According to r2SCAN, CaHfZrN3 (P3m1) has a shear modulus of 147 GPa and a Young's modulus of 355 GPa.
According to r2SCAN, Sr3LaO4 (I4/mmm) has a shear modulus of 61 GPa and a Young's modulus of 152 GPa.
According to r2SCAN, Sc4Ga4Ti7GeNb4Sb4O48 (Cm) has a shear modulus of 101 GPa and a Young's modulus of 260 GPa.
According to r2SCAN, hexagonal manganese selenide (P6_3/mmc) has a shear modulus of 36 GPa and a Young's modulus of 92 GPa.